m-HfO₂, Sr on the Hf site paired with Nb on the Hf site, charge 0, spin 1/2, about C1 symmetry, nucleus: Hf with 7 O at 1.97 to 2.41 Å, 2.09 Å from the atom with the most spin / HSE06 (remark: this charge is never the stable one; the isotropic part lacks core polarization) / ¹⁷⁷Hf principal hyperfine coupling constant (smallest in magnitude): -22.4 MHz / ¹⁷⁷Hf HFC principal value Aii (second largest in magnitude): -24.1 MHz / ¹⁷⁷Hf HFC principal value Aii (greatest in magnitude): -26.3 MHz
α-Al2O3 (R-3c), Ge on Al's site next to Hf on Al's site, charge +1, spin 1/2, about C3 symmetry, nucleus: Hf with 6 O at 2.03 to 2.06 Å, part of the defect, 2.78 Å from the atom with the most spin / HSE06 (remark: this charge is never the stable one; the isotropic part lacks core polarization) / ¹⁷⁷Hf principal hyperfine coupling constant (smallest in magnitude): -14.2 MHz / ¹⁷⁷Hf HFC principal value Aii (second largest in magnitude): -15.5 MHz / ¹⁷⁷Hf HFC principal value Aii (greatest in magnitude): -15.5 MHz